Compound; Symmetry; Case; Method; Remark; Energy of formation [eV]
ordered Ga₀.₅Al₀.₅N; P3m1; neutral missing gallium atom (v_Ga), pure-element reservoirs, 36-atom supercell; MACE-MPA-0 (machine-learned potential); -; 6.25
SiO₂; I4/mcm; neutral missing silicon atom (v_Si), Si-rich case, periodic cell with 24 atoms; rev-vdW-DF2; -; 13.08
GeC; R3m; neutral Ge vacancy (site 4 of 5), 30-atom cell, Ge-rich; rSCAN; doubtful: it includes the strain energy of another functional's geometry; 6.74
NbSeTe; P3m1; neutral niobium self-interstitial (Nbᵢ), pure-element reservoirs, 36-atom supercell; rev-vdW-DF2; doubtful: it includes the strain energy of another functional's geometry; -0.32
Li2TaNbO6; R3; neutral Li-on-Ta antisite, 40-atom cell, from the pure elements; SevenNet-l3i5 (machine-learned potential); -; 12.09
SnSSe; P3̄m1; neutral tin self-interstitial (Snᵢ), pure-element reservoirs, 24-atom supercell; PBE+D3; doubtful: it includes the strain energy of another functional's geometry; 0.74
MgAgAs-type TiPtGe; -; neutral missing titanium atom (v_Ti), pure-element reservoirs, 24-atom supercell; DFT-PBE; -; 3.97
TiSi2-type RuAl₂; -; neutral aluminum-on-ruthenium antisite defect (Al_Ru), Ru-rich case, periodic cell with 24 atoms; DFT-PBE; doubtful: it includes the strain energy of another functional's geometry; 4.99
WC-type NbN; P-6m2; neutral Nb vacancy, 36-atom cell, Nb-rich; SevenNet-l3i5 (machine-learned potential); -; 3.90
intermetallic TiTaAl₂; Amm2; neutral missing tantalum atom (v_Ta) (site 3 of 3), pure-element reservoirs, 24-atom supercell; DFT-PBEsol; -; 1.80
Hf₂CN; P4/mmm; neutral missing nitrogen atom (v_N), pure-element reservoirs, 32-atom supercell; DFT-PBEsol; doubtful: it includes the strain energy of another functional's geometry; 4.40
SiC₇; P4̄2m; neutral missing silicon atom (v_Si), 32-atom supercell at -1% equibiaxial strain parallel to (001), C-rich growth conditions; PET-OMat-S (machine-learned potential); -; 7.11
ordered Mg₀.₇₅Cd₀.₂₅F₂; Pmmm; neutral hydrogen interstitial defect (Hᵢ), pure-element reservoirs, 36-atom supercell; DFT-PBEsol; -; 2.12
2H graphite (C); -; neutral single vacancy (v_C) (site 2 of 2), pure-element reservoirs, 36-atom supercell; DFT (LDA); doubtful: it includes the strain energy of another functional's geometry; 8.23
ordered Hf₀.₂₅Zr₀.₇₅O₂; I4̄2m; neutral hydrogen interstitial defect (Hᵢ), pure-element reservoirs, 24-atom supercell; DFT-PBEsol; -; 2.63
ordered In₀.₂₅Ga₀.₇₅N; P3m1; neutral missing nitrogen atom (v_N) (site 3 of 4), pure-element reservoirs, 32-atom supercell; DFT (LDA); doubtful: it includes the strain energy of another functional's geometry; 3.37
ScGeBi3Te7; P3m1; neutral Te vacancy (site 4 of 7), 36-atom cell, from the pure elements; rev-vdW-DF2; doubtful; 1.33
galena (PbS); Fm3̄m; neutral sulfur self-interstitial (Sᵢ), Pb-rich case, periodic cell with 32 atoms; DFT-PBE; -; 3.01
HfTiSe₂Te₂; P3m1; neutral tellurium-on-selenium antisite defect (Te_Se) (next to 3 Ti), pure-element reservoirs, 24-atom supercell; r2SCAN+D3(BJ); -; 0.73
TaSiC2; P63mc; neutral Si-on-C antisite (next to 3 Si and 1 Ta), 32-atom cell, from the pure elements; DFT-PBEsol; -; 1.79
tungsten molybdenum sulfide W₂MoS₆; Cm; neutral oxygen interstitial defect (Oᵢ), pure-element reservoirs, 27-atom supercell; PBE+D3(BJ); -; 1.89
ordered GaTe₀.₅S₀.₅; P6̄m2; neutral gallium-on-sulfur antisite defect (Ga_S), biaxial ε∥ = +1.5%, (0001) plane in the ordered lattice's basis, cell size 32 atoms, μi at pure-element values; PBE+D3(BJ); -; 2.59
lithium iron phosphide LiFeP; P4/nmm; neutral missing iron atom (v_Fe), pure-element reservoirs, 24-atom supercell; DFT-r2SCAN; -; 0.98
Ge4SnC3; P3m1; neutral Sn vacancy, 32-atom cell, from the pure elements; SevenNet-0 (machine-learned potential); -; 2.54